First-principles data

Q: What does transition-state theory on PBEsol with r2SCAN+rVV10's prefactor give for the Co monomer on Cu(111) with a quarter of the first-layer atoms replaced by Si (remark: not checked against measurements; the added element's arrangement is assumed)?
A: The rate per path of hopping in the easiest direction (25 °C) is 15 s⁻¹, the rate per path of hopping in the easiest direction (100 °C) is 2800 s⁻¹, the rate per path of hopping in the easiest direction (250 °C) is 1.1e+06 s⁻¹ and the rate per path of hopping in the easiest direction (400 °C) is 3e+07 s⁻¹.